First-principles data

According to DFT (r2SCAN), LiCuAl$_2$Se$_4$ in I$\bar{4}$, No. 82 has a formation energy per atom of -1.0 eV atom⁻¹.
According to r²SCAN+D4, Ba$_2$CdIn in Fm$\bar{3}$m, No. 225 has a formation energy per atom of -0.4 eV atom⁻¹.
According to rSCAN, Y$_2$CoPdC in P4/mmm, No. 123 has a formation energy per atom of -0.6 eV atom⁻¹.
According to DFT (LDA), NaBrCl$_2$ in R$\bar{3}$m, No. 166 has a formation energy per atom of -1.1 eV atom⁻¹.
At the OFR2 level, Pt$_2$Ag$_5$ in C2/m, No. 12 (remark: doubtful: it includes the strain energy of another functional's geometry) shows a formation energy per atom of 0.0 eV atom⁻¹.
At the hybrid DFT (HSE06) level, Ta3As in Pm-3n shows a formation energy per atom of -0.3 eV atom⁻¹.
At the PBEsol+D3(BJ) level, La$_3$O$_2$S in P$\bar{3}$m1, No. 164 shows a formation energy per atom of -2.8 eV atom⁻¹.
At the DFT (r2SCAN) level, Hf2Cu in P4/mmm shows a formation energy per atom of -0.1 eV atom⁻¹.
At the SCAN+rVV10 level, HgSiTe in Pmn2$_1$, No. 31 shows a formation energy per atom of 0.2 eV atom⁻¹.
According to DFT-PBEsol, K$_2$RbBiF$_6$ in R3, No. 146 has a formation energy per atom of -2.7 eV atom⁻¹.
According to r²SCAN+rVV10, Zr$_2$S$_3$Te in Pmn2$_1$, No. 31 has a formation energy per atom of -1.7 eV atom⁻¹.
According to DFT (r2SCAN), Cu3AgGe2Se2Te4 in P1 has a formation energy per atom of -0.1 eV atom⁻¹.
At the hybrid DFT (HSE06) level, In5AsSb4 in R3m shows a formation energy per atom of -0.2 eV atom⁻¹.
According to HSE06+D3(BJ), SnZr$_2$S$_2$Se$_4$ in C2, No. 5 has a formation energy per atom of -1.2 eV atom⁻¹.
According to SCAN, NbMo$_2$Al in Ama2, No. 40 (remark: doubtful: it includes the strain energy of another functional's geometry) has a formation energy per atom of -0.3 eV atom⁻¹.
According to DFT-PBEsol, InGa$_2$Sb$_3$ in Cmc2$_1$, No. 36 has a formation energy per atom of -0.1 eV atom⁻¹.
At the DFT (r2SCAN) level, WRh$_7$ in Fm$\bar{3}$m, No. 225 shows a formation energy per atom of -0.1 eV atom⁻¹.
At the PET-OMAD-S (machine-learned potential) level, MgZn7SSe7 in P3m1 shows a formation energy per atom of -0.7 eV atom⁻¹.
At the DFT (LDA) level, MgYPt2Si2 in P-3m1 shows a formation energy per atom of -1.0 eV atom⁻¹.
According to PET-OMat-S (machine-learned potential), Cd$_3$Ag in Cmmm, No. 65 has a formation energy per atom of 0.0 eV atom⁻¹. Experiment gives Cd3Ag (P63/mmc) a formation enthalpy of -20.6 kJ/mol (298 K).
At the AM05 level, YTl$_2$InCl$_6$ in R3, No. 146 shows a formation energy per atom of -1.6 eV atom⁻¹.
According to hybrid DFT (HSE06), BaPt3B2 in P6/mmm (remark: doubtful: it includes the strain energy of another functional's geometry) has a formation energy per atom of -0.5 eV atom⁻¹.
According to DFT (r2SCAN), YZrF$_6$ in Fm$\bar{3}$m, No. 225 has a formation energy per atom of -3.9 eV atom⁻¹.
At the DFT (r2SCAN) level, Nb2VS3 in R32 shows a formation energy per atom of -1.0 eV atom⁻¹.
At the vdW-DF-cx level, Cu$_2$HgSiS$_4$ in Pc, No. 7 shows a formation energy per atom of -0.5 eV atom⁻¹.
According to DFT-PBEsol, InSnIBr$_2$ in C2/m, No. 12 has a formation energy per atom of -0.8 eV atom⁻¹.
According to hybrid DFT (HSE06), indium niobate in F$\bar{4}$3m, No. 216 has a formation energy per atom of -2.2 eV atom⁻¹.
According to MS-B86bl, Ti$_2$NbAl$_5$ in Pmmm, No. 47 has a formation energy per atom of -0.4 eV atom⁻¹.
At the DFT (r2SCAN) level, Y2AlInO6 in P21/c shows a formation energy per atom of -3.2 eV atom⁻¹.
At the PET-OMAD-S (machine-learned potential) level, PbSi4C5 in I-4 shows a formation energy per atom of 0.1 eV atom⁻¹.
At the DFT-PBEsol level, Pt6CuSb in Fm-3m shows a formation energy per atom of -0.1 eV atom⁻¹.
At the DFT-PBEsol level, W$_4$MoN$_5$ in P$\bar{6}$m2, No. 187 shows a formation energy per atom of -0.3 eV atom⁻¹.